Computed values

Q: What does PBEsol give for a Gd-for-Y substitution in Zn₃Cu₂Y [No. 191] (1 in 6)?
A: The average DOS within approximately ±0.4 eV of the Fermi level is 0.467 states/eV per atom, the DOS spin polarization near EF is -2.57 %, the net spin magnetic moment per cell is 7.187 μB and the maximum site-projected spin moment is 7.033 μB.

Q: What does r2SCAN give for the neutral C vacancy in Y₂C electride (36-atom cell, C-rich)?
A: The formation energy is 1.68 eV.

Task: estimate the PBEsol+DMFT result for Cr₂LaSi₂C [No. 123].
Answer: max. long-lived d moment (PM state) 0.574 μB, max. d-shell μ_inst 1.965 μB and QP mass enhancement 1.579

Q: What does BEEF-vdW give for the (100) surface of LaPdGaAl2 [Imm2] (8.6 Å film)?
A: The average DOS within approximately ±0.2 eV of the Fermi level is 0.685 states/eV per atom.

Task: estimate the HSE06 result for Ni substituting for Fe in D019 Fe3Ge [P63/mmc] (1 in 18).
Answer: average DOS within approximately ±0.4 eV of the Fermi level 0.335 states/eV per atom, DOS spin polarization near EF -23.84 %, net spin magnetic moment per cell 46.71 μB and maximum site-projected spin moment 2.942 μB

Q: What does GAM give for the (112̄0) NiPdK₂H₆ surface [No. 164] (11.2 Å film)?
A: The average DOS within approximately ±0.2 eV of the Fermi level is 0.072 states/eV per atom.

Q: What does r2SCAN give for a (010) slab of Fe₂C (about 10 Å thick, with Cr for the outermost Fe)?
A: The magnetic moment is 1.39 μ_B/atom.

Q: What does PBEsol give for In₃NiPt₂La₃ [No. 189]?
A: The V/N is 22.6 Å3/atom.

Task: estimate the SCAN+rVV10 result for the (010) surface of WAlO4 [Cmmm] (13.3 Å film) (remark: doubtful: it includes the strain energy of another functional's geometry).
Answer: γ_surf 1.20 J/m²

Q: What does PBEsol give for a (110) slab of NiPtFe₄ (about 8 Å thick (on the ordered crystal's own axes), with Cu for the outermost Fe)?
A: The workfunction is 4.98 eV.

Q: What does LDA give for the (1 0 1) ZnFeTa₄ surface [No. 124] (5.8 Å film) (remark: doubtful: it includes the strain energy of another functional's geometry)?
A: The γ_surf is 3.12 J/m².

Q: What does EAM (force field) give for MoSi2-type Au2Al [I4/mmm]?
A: The V/N is 17.4 Å3/atom.